According to PBE0-D3(BJ) on r2SCAN+rVV10 geometries, the reaction Ti-O + H2O → Ti-OH + H-O of one molecule with one Ti-O bond in amorphous-phase TiSi2O6 (at a 1.8 Å scissile bond chosen as representative, where the attacked titanium has 5 O ligands and the leaving oxygen binds 1 Si and 1 Ti at 123° to the bond) (remark: barely checked against measurements; a learned potential made the glass; other bonds change too; probably about 0.2 eV too low, to judge by coupled cluster on molecules; the search is unsure in glasses with a metal; includes the molecule's move from another atom, where it may react more easily; the attacked bond doesn't fully break; a higher saddle may lie on the way) has an activation barrier ΔE‡ referenced to the molecule's most stable precursor state at the bond of 1.22 eV.